Simulation summary

MgZn4Te5 [No. 82], temperature: 900, bands: hse06, carriers: holes, doping: 19
functional: strained cells' levels (r2SCAN, without spin-orbit coupling)
valence-band deformation potential: 1.5 eV

LuScO3 [No. 185]
functional: r²SCAN
theoretical density: 6.89 g/cm³
ΔE vs. competing phases: 45 meV per atom
E_coh: 7.19 eV/atom